crystal  space group  theory  lattice parameter a [angstrom]  c [angstrom]  crystallographic density Dx [g cm⁻³]  average nearest-neighbor distance ⟨dNN⟩ [angstrom]  Cu–neighbour distance averaged over the 12 closest atoms [angstrom]
RhCu4  I4/m, #87  DFT-r2SCAN  5.713  3.691  9.844  2.524  2.572